DFT results

At the ωB97M-V without VV10//ωB97X-D3(BJ) level, gaseous ZnMe2(PMe3) (name: dimethyl(trimethylphosphine)zinc) shows a permanent dipole moment of 4.50 D.
According to ωB97M-V without VV10//ωB97X-D3(BJ), gaseous Al(O)Me (name: methyloxoaluminium) has a permanent dipole moment of 6.04 D.
According to scalar-relativistic r2SCAN, an isolated neutral S–Zn atom pair (lowest electronic state found, positive if the Zn end is positive) has a dipole moment at a separation of 0.2 Å of 0.43 D, a dipole moment at a separation of 0.25 Å of 0.08 D, a dipole moment at a separation of 0.3 Å of -3.69 D, a dipole moment at a separation of 0.35 Å of -3.99 D, a dipole moment at a separation of 0.4 Å of -3.96 D and a dipole moment at a separation of 0.45 Å of -2.21 D.
According to scalar-relativistic r2SCAN, an isolated neutral Rb–I atom pair (lowest electronic state found, positive if the I end is positive) has a dipole moment at a separation of 1.3 Å of -0.14 D, a dipole moment at a separation of 1.4 Å of -0.33 D, a dipole moment at a separation of 1.5 Å of 0.61 D, a dipole moment at a separation of 1.6 Å of 0.28 D, a dipole moment at a separation of 1.8 Å of -2.09 D and a dipole moment at a separation of 2 Å of -4.67 D.
According to PBE0-D3(BJ), gaseous [Ca(acac)2]2 (acac: acetylacetonato) has a permanent dipole moment of 3.06 D, a HOMO eigenvalue of -6.25 eV, a calculated frontier orbital energy gap of 5.13 eV, a ZPE of 1182.7 kJ/mol, a S°(298 K) of 952 J/(mol K) and a harmonic frequency of the strongest IR band of 1582 cm^-1.
According to ωB97M-V without VV10//ωB97X-D3(BJ), gaseous MoCp2(OH) (name: bis(cyclopentadienyl)(hydroxo)molybdenum) has a permanent dipole moment of 2.36 D.
According to scalar-relativistic r2SCAN, an isolated neutral Y–Nb atom pair (lowest electronic state found, positive if the Nb end is positive) has a dipole moment at a separation of 0.3 Å of -0.94 D, a dipole moment at a separation of 0.4 Å of 1.66 D, a dipole moment at a separation of 0.45 Å of -0.43 D, a dipole moment at a separation of 0.5 Å of -0.45 D, a dipole moment at a separation of 0.6 Å of -0.44 D and a dipole moment at a separation of 0.7 Å of -0.56 D.
At the scalar-relativistic r2SCAN level, an isolated neutral Rh–Lu atom pair (lowest electronic state found, positive if the Lu end is positive) shows a dipole moment at a separation of 0.8 Å of 3.37 D, a dipole moment at a separation of 0.9 Å of 2.05 D, a dipole moment at a separation of 1 Å of 2.44 D, a dipole moment at a separation of 1.1 Å of 2.20 D, a dipole moment at a separation of 1.2 Å of 1.72 D and a dipole moment at a separation of 1.3 Å of 1.36 D.
At the ωB97M-V without VV10//ωB97X-D3(BJ) level, gaseous YCl2(NEtMe) (name: dichloro(ethylmethylamido)yttrium) shows a permanent dipole moment of 3.47 D.
According to ωB97X-D3(BJ), gaseous TiClI3 has a total dipole moment of 0.54 D.
At the ωB97M-V without VV10//ωB97X-D3(BJ) level, gaseous SnMe3(NEt2) (name: (diethylamido)trimethyltin) shows a permanent dipole moment of 0.59 D.
According to ωB97M-V without VV10//ωB97X-D3(BJ), gaseous IrCp(NMe3) (name: (cyclopentadienyl)(trimethylamine)iridium) has a permanent dipole moment of 4.20 D.
At the ωB97M-V without VV10//ωB97X-D3(BJ) level, gaseous Te(CF3)Cl (name: chloro(trifluoromethyl)tellurium) shows a permanent dipole moment of 1.90 D.
According to scalar-relativistic r2SCAN, an isolated pair of neutral Se and Au atoms (lowest electronic state found, positive if the Au end is positive) has a dipole moment at a separation of 1.4 Å of 1.04 D, a dipole moment at a separation of 1.5 Å of 1.30 D, a dipole moment at a separation of 1.6 Å of 1.50 D, a dipole moment at a separation of 1.8 Å of 1.78 D, a dipole moment at a separation of 2 Å of 1.93 D and a dipole moment at a separation of 2.2 Å of 1.99 D.
According to scalar-relativistic r2SCAN, an isolated pair of neutral B and F atoms (lowest electronic state found, positive if the F end is positive) has a dipole moment at a separation of 0.25 Å of -1.35 D, a dipole moment at a separation of 0.3 Å of -1.63 D, a dipole moment at a separation of 0.35 Å of -1.87 D, a dipole moment at a separation of 0.4 Å of -3.27 D, a dipole moment at a separation of 0.45 Å of 1.45 D and a dipole moment at a separation of 0.5 Å of 2.79 D.
According to ωB97M-V without VV10//ωB97X-D3(BJ), gaseous SnH(NMe2)2 (name: bis(dimethylamido)hydridotin) has a permanent dipole moment of 0.80 D.